crystal & symmetry & theory & result \\
\hline
Nb3O7F & Cm & DFT (r2SCAN) & niobium phonon band centre 256 cm⁻¹; oxygen phonon band centre 446 cm⁻¹; fluorine phonon band centre 289 cm⁻¹ \\
BaMo$_{2}$O$_{2}$(P$_{2}$O$_{7}$)$_{2}$ & P2$_{1}$/c, monoclinic & r2SCAN+U & barium phonon band centre 80 cm⁻¹; molybdenum phonon band centre 261 cm⁻¹; phosphorus phonon band centre 643 cm⁻¹; oxygen phonon band centre 510 cm⁻¹ \\
HgZn$_{3}$S$_{4}$ & Pmn2$_{1}$, orthorhombic & DFT (r2SCAN) & mercury phonon band centre 61 cm⁻¹; zinc phonon band centre 147 cm⁻¹; sulfur phonon band centre 266 cm⁻¹ \\
Ag$_{2}$In$_{2}$Se$_{3}$S & C2, monoclinic & r2SCAN+rVV10 & silver phonon band centre 71 cm⁻¹; indium phonon band centre 123 cm⁻¹; selenium phonon band centre 148 cm⁻¹; sulfur phonon band centre 250 cm⁻¹ \\
NaEr(PO$_{4}$)F & C2/m, monoclinic & DFT (r2SCAN) & sodium phonon band centre 155 cm⁻¹; erbium phonon band centre 145 cm⁻¹; phosphorus phonon band centre 660 cm⁻¹; oxygen phonon band centre 504 cm⁻¹; fluorine phonon band centre 291 cm⁻¹ \\
AlCr5Se8 & F-43m & DFT (r2SCAN) & aluminum phonon band centre 285 cm⁻¹; chromium phonon band centre 209 cm⁻¹; selenium phonon band centre 155 cm⁻¹ \\
SrMgNiH4 & P213 & DFT (r2SCAN) & strontium phonon band centre 104 cm⁻¹; magnesium phonon band centre 252 cm⁻¹; nickel phonon band centre 185 cm⁻¹; hydrogen phonon band centre 957 cm⁻¹ \\
Gd$_{4}$Zr$_{3}$O$_{12}$ & P1, triclinic & DFT (r2SCAN) & gadolinium phonon band centre 143 cm⁻¹; zirconium phonon band centre 216 cm⁻¹; oxygen phonon band centre 412 cm⁻¹ \\
PdSeO$_{4}$ & C2/c, monoclinic & DFT (r2SCAN) & palladium phonon band centre 186 cm⁻¹; selenium phonon band centre 325 cm⁻¹; oxygen phonon band centre 457 cm⁻¹ \\
Gd2Zr2O7 & Fd-3m & DFT (r2SCAN) & gadolinium phonon band centre 108 cm⁻¹; zirconium phonon band centre 223 cm⁻¹; oxygen phonon band centre 403 cm⁻¹ \\
Y$_{4}$GeTe$_{4}$ & C2/m, monoclinic & r2SCAN+rVV10 & yttrium phonon band centre 134 cm⁻¹; germanium phonon band centre 158 cm⁻¹; tellurium phonon band centre 102 cm⁻¹ \\
RbTi2(PO4)3 & R-3c & DFT (r2SCAN) & rubidium phonon band centre 83 cm⁻¹; titanium phonon band centre 324 cm⁻¹; phosphorus phonon band centre 642 cm⁻¹; oxygen phonon band centre 502 cm⁻¹ \\